Simulation summary

HSE06 predicts that a lanthanum substitutional on hafnium complexed with interstitial copper (La_Hf–Cu_i) in baddeleyite-type hafnia (overall spin moment 0 μB when the defect charge is +2, 1 μB when it is +1, metastable arrangement when it is +1) (remark: such energies were too low in their lab check) has a vertical optical emission energy, conduction band to defect, charge +2 before capture of 3.63 eV.

r2SCAN gives a substitutional oxygen dopant (O_C) in carbon (Fd-3m) (total magnetic moment 0 μB for q = +2 and 1 μB for q = +1) (remark: one charge would lose its carrier to a band; such energies were too low in their lab check) a vertical optical emission energy, conduction band to defect, charge +2 before capture of 3.86 eV and an E_abs for hole photoemission to the valence band from q = +2 (vertical) of 0.49 eV.

DD-r2SCAN gives a gallium substitutional on hafnium complexed with an oxygen vacancy (Ga_Hf–V_O) in ordered Hf0.5Zr0.5O2 (Pc) (O position, neighbour shell 2 Hf + 1 Zr averaging 2.11 Å, spin moment 1 μB at q = +2, 0 μB at q = +1) (remark: such values missed their lab check) a vertical optical emission energy, conduction band to defect, charge +2 before capture of 3.89 eV.

r2SCAN gives a platinum substitutional on zirconium (Pt_Zr) in monoclinic zirconium dioxide (total magnetic moment 0 μB for q = 0 and 1 μB for q = -1) (remark: one charge is never the lowest (negative U); the host also self-traps holes; such energies were too low in their lab check) an E_em for hole capture at q = -1 (vertical, if radiative) of 1.38 eV and an E_abs for hole photoemission to the valence band from q = 0 (vertical) of 3.88 eV.

HSE06 gives an aluminum substitutional on silicon complexed with a silicon antisite on the nitrogen site (Al_Si–Si_N) in β-silicon nitride (N site surrounded by 3 Si atoms averaging 1.73 Å away, m_tot(q = 0) = 0 μB, m_tot(q = -1) = 1 μB, q = -1 not in its ground-state configuration) (remark: one charge is never the lowest (negative U); the pair isn't bound at some charges; such energies were too low in their lab check) a vertical optical emission energy, conduction band to defect, charge 0 before capture of 0.17 eV, a vertical excitation energy from the defect level to the CBM, initial charge state -1 of 2.73 eV, an E_em for hole capture at q = -1 (vertical, if radiative) of 3.04 eV and an E_abs for hole photoemission to the valence band from q = 0 (vertical) of 5.60 eV.

HISS predicts that a phosphorus substitutional on silicon complexed with a carbon vacancy (P_Si–V_C) in 4H-silicon carbide (h site of Si, k site of C, net magnetization 0 μB in the +3 charge state and 1 μB in the +2 charge state, +2 charge state in a metastable structure) (remark: the pair isn't bound at some charges; such values missed their lab check) has a vertical optical emission energy, conduction band to defect, charge +3 before capture of 2.10 eV, a vertical excitation energy from the defect level to the CBM, initial charge state +2 of 3.32 eV, an E_em for hole capture at q = +2 (vertical, if radiative) of 0.36 eV and an E_abs for hole photoemission to the valence band from q = +3 (vertical) of 1.58 eV.

r2SCAN gives a carbon substitutional on oxygen complexed with interstitial potassium (C_O–K_i) in quartz (silicon dioxide) (P3_221) (total magnetic moment 1 μB for q = 0 and 0 μB for q = -1) (remark: such energies were too low in their lab check) a vertical optical emission energy, conduction band to defect, charge 0 before capture of 2.07 eV, a vertical excitation energy from the defect level to the CBM, initial charge state -1 of 4.36 eV, an E_em for hole capture at q = -1 (vertical, if radiative) of 2.25 eV and an E_abs for hole photoemission to the valence band from q = 0 (vertical) of 4.54 eV.

HISS gives an arsenic substitutional on oxygen (As_O) in bixbyite indium(III) oxide (overall spin moment 0 μB when the defect charge is +5, 1 μB when it is +4, metastable arrangement when it is +5) (remark: it has rearranged away from the named sites; one charge is never the lowest (negative U); an unsure charge correction; the host also self-traps holes; such values missed their lab check) an E_em for hole capture at q = +4 (vertical, if radiative) of 0.27 eV.

r2SCAN gives a nitrogen substitutional on oxygen (N_O) in hexagonal lanthana (P-3m1) (overall spin moment 1 μB when the defect charge is +6, 0 μB when it is +5, metastable arrangement when it is +5) (remark: it has rearranged away from the named sites; one charge is never the lowest (negative U); an unsure charge correction; one charge would lose its carrier to a band; such energies were too low in their lab check) a vertical optical emission energy, conduction band to defect, charge +6 before capture of 2.88 eV.

HSE06 predicts that an yttrium substitutional on titanium (Y_Ti) in rutile titania (total magnetic moment 1 μB for q = 0 and 0 μB for q = -1) (remark: depends on the cell's size; such energies were too low in their lab check) has a vertical optical emission energy, conduction band to defect, charge 0 before capture of 1.72 eV.

DD-r2SCAN gives an oxygen vacancy (V_O) in zircon (ZrSiO4) (total magnetic moment 0 μB for q = +2 and 1 μB for q = +1) (remark: one charge is never the lowest (negative U); such values missed their lab check) a vertical optical emission energy, conduction band to defect, charge +2 before capture of 1.60 eV, a vertical excitation energy from the defect level to the CBM, initial charge state +1 of 6.12 eV, an E_em for hole capture at q = +1 (vertical, if radiative) of 1.56 eV and an E_abs for hole photoemission to the valence band from q = +2 (vertical) of 6.08 eV.

HSE06 predicts that Tc on Sn's site in rutile SnO2 (P42/mnm) (net spin 2 μB at charge +1 and 3 μB at charge 0) (remark: such energies were too low in their lab check) has a vertical optical emission energy, conduction band to defect, charge +1 before capture of 0.46 eV, a vertical excitation energy from the defect level to the CBM, initial charge state 0 of 2.17 eV, an E_em for hole capture at q = 0 (vertical, if radiative) of 0.69 eV and an E_abs for hole photoemission to the valence band from q = +1 (vertical) of 2.40 eV.

HSE06 gives a tungsten substitutional on indium complexed with a zinc vacancy (W_In–V_Zn) in IGZO (P2/m) (ordered-cation cell, In site, coordination number 6 (O), d_avg = 2.19 Å, M = 1 μB (q = +2), M = 0 μB (q = +1)) (remark: such energies were too low in their lab check) a vertical optical emission energy, conduction band to defect, charge +2 before capture of 1.16 eV and an E_abs for hole photoemission to the valence band from q = +2 (vertical) of 1.86 eV.

HISS predicts that a substitutional zinc dopant complexed with interstitial chromium (Zn_Si–Cr_i) in diamond cubic silicon (Fd-3m) (total magnetic moment 3 μB for q = +1 and 4 μB for q = 0) (remark: such values missed their lab check) has a vertical optical emission energy, conduction band to defect, charge +1 before capture of 0.81 eV, a vertical excitation energy from the defect level to the CBM, initial charge state 0 of 1.05 eV, an E_em for hole capture at q = 0 (vertical, if radiative) of 0.37 eV and an E_abs for hole photoemission to the valence band from q = +1 (vertical) of 0.61 eV.

DD-r2SCAN predicts that interstitial hydrogen (H_i) in C-type yttria (overall spin moment 1 μB when the defect charge is 0, 0 μB when it is -1, metastable arrangement when it is 0) (remark: one charge is never the lowest (negative U); the host also self-traps holes; such values missed their lab check) has an E_em for hole capture at q = -1 (vertical, if radiative) of 1.08 eV and an E_abs for hole photoemission to the valence band from q = 0 (vertical) of 4.11 eV.

HISS predicts that an antimony substitutional on silicon (Sb_Si) in sinoite (disilicon dinitride oxide) (total magnetic moment 1 μB for q = 0 and 0 μB for q = -1) (remark: such values missed their lab check) has a vertical optical emission energy, conduction band to defect, charge 0 before capture of 2.09 eV, a vertical excitation energy from the defect level to the CBM, initial charge state -1 of 4.92 eV, an E_em for hole capture at q = -1 (vertical, if radiative) of 2.51 eV and an E_abs for hole photoemission to the valence band from q = 0 (vertical) of 5.33 eV.

HSE06 gives interstitial F next to interstitial H in wurtzite GaN (P63mc) (net spin 1 μB at charge +1 and 0 μB at charge 0, in a metastable form at charge 0) (remark: the same atoms are lower as another defect; such energies were too low in their lab check) a vertical optical emission energy, conduction band to defect, charge +1 before capture of 0.77 eV and an E_abs for hole photoemission to the valence band from q = +1 (vertical) of 2.45 eV.

HISS predicts that a molybdenum substitutional on aluminum (Mo_Al) in w-aluminum nitride (total magnetic moment 1 μB for q = +2 and 2 μB for q = +1) (remark: such values missed their lab check) has a vertical optical emission energy, conduction band to defect, charge +2 before capture of 3.90 eV, a vertical excitation energy from the defect level to the CBM, initial charge state +1 of 5.61 eV, an E_em for hole capture at q = +1 (vertical, if radiative) of 1.01 eV and an E_abs for hole photoemission to the valence band from q = +2 (vertical) of 2.72 eV.

r2SCAN gives Ag on In's site in zinc-blende InP (F-43m) (net spin 1 μB at charge -1 and 0 μB at charge -2) (remark: such energies were too low in their lab check) a vertical optical emission energy, conduction band to defect, charge -1 before capture of 0.40 eV, a vertical excitation energy from the defect level to the CBM, initial charge state -2 of 0.59 eV, an E_em for hole capture at q = -2 (vertical, if radiative) of 0.43 eV and an E_abs for hole photoemission to the valence band from q = -1 (vertical) of 0.63 eV.

HISS predicts that a titanium vacancy (V_Ti) in tetragonal STO (I4/mcm) (overall spin moment 1 μB when the defect charge is -1, 0 μB when it is -2, metastable arrangement when it is -2) (remark: one charge is never the lowest (negative U); depends on the cell's size; may include a distortion of the host itself; such values missed their lab check) has a vertical optical emission energy, conduction band to defect, charge -1 before capture of 0.17 eV, a vertical excitation energy from the defect level to the CBM, initial charge state -2 of 3.33 eV, an E_em for hole capture at q = -2 (vertical, if radiative) of 0.73 eV and an E_abs for hole photoemission to the valence band from q = -1 (vertical) of 3.89 eV.

DD-r2SCAN gives Pt on Ga's site in zinc-blende GaP (F-43m) (net spin 0 μB at charge -1 and 1 μB at charge -2) (remark: the spin is unsure; a lower electronic state was found; such values missed their lab check) a vertical optical emission energy, conduction band to defect, charge -1 before capture of 0.66 eV, a vertical excitation energy from the defect level to the CBM, initial charge state -2 of 1.16 eV, an E_em for hole capture at q = -2 (vertical, if radiative) of 1.20 eV and an E_abs for hole photoemission to the valence band from q = -1 (vertical) of 1.70 eV.

r2SCAN predicts that S on O's site next to a vacancy of O in beta-Ga2O3 (C2/m) (on the O site with 3 Ga neighbours at a mean 1.91 Å and the O site with 4 Ga neighbours at a mean 2.01 Å, net spin 0 μB at charge +2 and 1 μB at charge +1, in a metastable form at charge +1) (remark: one charge is never the lowest (negative U); one charge would lose its carrier to a band; the host also self-traps holes; such energies were too low in their lab check) has an E_em for hole capture at q = +1 (vertical, if radiative) of 2.33 eV.

HSE06 predicts that a carbon substitutional on nitrogen (C_N) in h-boron nitride (total magnetic moment 1 μB for q = 0 and 0 μB for q = -1) (remark: such energies were too low in their lab check) has a vertical optical emission energy, conduction band to defect, charge 0 before capture of 2.70 eV, a vertical excitation energy from the defect level to the CBM, initial charge state -1 of 3.53 eV, an E_em for hole capture at q = -1 (vertical, if radiative) of 2.01 eV and an E_abs for hole photoemission to the valence band from q = 0 (vertical) of 2.85 eV.

r2SCAN gives a nickel substitutional on aluminum (Ni_Al) in corundum (aluminum oxide) (total magnetic moment 1 μB for q = 0 and 2 μB for q = -1) (remark: such energies were too low in their lab check) a vertical optical emission energy, conduction band to defect, charge 0 before capture of 4.05 eV, a vertical excitation energy from the defect level to the CBM, initial charge state -1 of 6.35 eV, an E_em for hole capture at q = -1 (vertical, if radiative) of 0.80 eV and an E_abs for hole photoemission to the valence band from q = 0 (vertical) of 3.10 eV.

DD-r2SCAN gives a nitrogen substitutional on oxygen (N_O) in periclase (magnesia) (total magnetic moment 1 μB for q = +2 and 2 μB for q = +1) (remark: one charge is never the lowest (negative U); such values missed their lab check) a vertical optical emission energy, conduction band to defect, charge +2 before capture of 1.52 eV and an E_abs for hole photoemission to the valence band from q = +2 (vertical) of 7.10 eV.

HISS gives an aluminum antisite on the arsenic site (Al_As) in zinc blende aluminum arsenide (F-43m) (total magnetic moment 1 μB for q = -1 and 0 μB for q = -2) (remark: such values missed their lab check) a vertical optical emission energy, conduction band to defect, charge -1 before capture of 0.21 eV, a vertical excitation energy from the defect level to the CBM, initial charge state -2 of 0.83 eV, an E_em for hole capture at q = -2 (vertical, if radiative) of 1.55 eV and an E_abs for hole photoemission to the valence band from q = -1 (vertical) of 2.17 eV.